Simulation summary

Cu8AuAl2 (space group C2/m); DFT-r2SCAN; average Cu Bader charge -0.30 e; average Au Bader charge -0.61 e; average Al Bader charge 1.49 e
orthorhombic InZn3 (space group Cmcm); DFT-r2SCAN; free-carrier plasma frequency 8.30 eV; √⟨v_F²⟩ 13.7 ×10⁵ m/s; bulk resistivity × electron mean free path 10.2 ×10⁻¹⁶ Ω m²; ω_p,min 7.08 eV; maximum plasma frequency 8.97 eV; best-axis ρλ 8.74 ×10⁻¹⁶ Ω m²
La2FeN2 (space group I4/mmm); DFT-r2SCAN; shear modulus 62.6 GPa; Young modulus 159 GPa; Poisson's coefficient ν 0.27; density 6.82 g/cm^3; B 113 GPa; universal anisotropy factor A_U 0.15
orthorhombic SnHfPd2 (space group Pmmn); DFT-r2SCAN; ρλ product along the least favorable axis 33.9 ×10⁻¹⁶ Ω m²
monoclinic Tl2TeI8 (space group C2/m); r2SCAN+rVV10; E_form -0.26 eV atom⁻¹
orthorhombic PdNbRb2S4 (space group Fddd); r2SCAN+rVV10; E above hull 85 meV per atom; cohesive energy 4.30 eV atom⁻¹; density 3.79 g/cm^3
cubic Sr6Si2NCl (space group Fm-3m); DFT-HSE06; calculated smallest direct band-gap energy E_g,dir 0.47 eV; calculated band-gap energy (incl. SOC) 0.46 eV; calculated direct band gap with SOC 0.46 eV
tetragonal AlZnLa2 (space group P4/mmm); DFT-r2SCAN; E_form -0.35 eV atom⁻¹
Ca2YBiO6 (space group R3); DFT-r2SCAN; second-order elastic constant C11 231 GPa; second-order elastic constant C12 106 GPa; second-order elastic constant C13 85.3 GPa; second-order elastic constant C33 164 GPa; second-order elastic constant C44 68.6 GPa; second-order elastic constant C14 -1.8 GPa
orthorhombic AlDy2 (space group Pnma); DFT-r2SCAN; free-carrier plasma frequency 2.44 eV; √⟨v_F²⟩ 2.86 ×10⁵ m/s; bulk resistivity × electron mean free path 24.6 ×10⁻¹⁶ Ω m²; ω_p,min 2.12 eV; maximum plasma frequency 2.77 eV; best-axis ρλ 20.2 ×10⁻¹⁶ Ω m²
hexagonal Y2Cs3I9 (space group P6_3/mmc); r2SCAN+SOC; VB spin splitting 0.00 meV; VB spin-splitting coefficient α 0.00 eV Å; spin-splitting energy ΔE (CB) 0.00 meV; conduction-band spin-splitting constant α 0.00 eV Å
monoclinic UScS4 (space group C2/m); r2SCAN+rVV10; separation of the two highest valence bands in the VBM spin channel 0.01 eV